## ZrPdGe (P63mc)
hybrid DFT (HSE06) results
electronic DOS in a window of about ±0.2 eV centered on the Fermi energy: 0.226 states/eV per atom
G_Hill: 69.80 GPa
Young's modulus E in the Hill approximation: 180.8 GPa
relative energy E_rel (reference: Pnma structure): 84.96 meV atom⁻¹
νH: 0.295
longitudinal sound velocity vl (polycrystalline): 5.317 km s⁻¹